## monoclinic Ba₆PtAs₂ (space group C2/m, #12)
rMS-RPBEl results
DOS near E_F (about ±0.2 eV): 0.591 states/eV per atom

## LaHfAu2Ga2 (space group P-6m2), (11-20) surface, 4.4 Å film
HSE12s results
DOS near E_F (about ±0.2 eV): 1.007 states/eV per atom

## tetragonal YbNi₂Ge₂ (space group I4/mmm, #139), (100) slab, 6.0 Å thin film
r2SCAN meta-GGA results
remark: doubtful
DOS near E_F (about ±0.2 eV): 1.346 states/eV per atom

## tetragonal Ti₃GaN (space group P4/mbm, #127), (101) slab, 13.5 Å thin film
r2SCAN meta-GGA results
DOS near E_F (about ±0.2 eV): 0.826 states/eV per atom

## MgInSnBi, (110) thin film, film thickness ~7 Å, plane indexed on the ordered lattice
DFT (PBEsol) results
DOS near E_F (about ±0.2 eV): 0.566 states/eV per atom

## tetragonal RuNi₄ (space group I4/m, #87), (110) slab, 11.9 Å thin film
r2SCAN+rVV10 results
DOS near E_F (about ±0.2 eV): 1.542 states/eV per atom

## PtZn₃, (100) thin film, ~8 Å thick
HISS results
remark: doubtful
DOS near E_F (about ±0.2 eV): 0.191 states/eV per atom

## Mg4RhNi (space group P4/mmm)
DFT-LDA results
remark: doubtful
DOS near E_F (about ±0.2 eV): 0.389 states/eV per atom

## rhombohedral CaCu₃ (space group R-3m, #166), (11-20) slab, 8.2 Å thin film
MVS results
remark: doubtful
DOS near E_F (about ±0.2 eV): 0.463 states/eV per atom

## hexagonal ZrRhGa (space group P-62m, #189), (10-10) slab, 12.5 Å thin film
vdW-DF2 results
DOS near E_F (about ±0.2 eV): 0.659 states/eV per atom

## Sc4RhGa3, (110) film, about 9 Å thick, with Sn for the outermost Ga
DFT (PBEsol) results
DOS near E_F (about ±0.2 eV): 0.861 states/eV per atom

## Pd8Cu, (110) film, about 12 Å thick ({100} on the underlying cubic axes), with Ni for the outermost Pd
DFT (PBEsol) results
DOS near E_F (about ±0.2 eV): 1.542 states/eV per atom
spin polarisation in the vicinity of the Fermi level: -60.44 %
maximum site-projected spin moment: 0.903 μB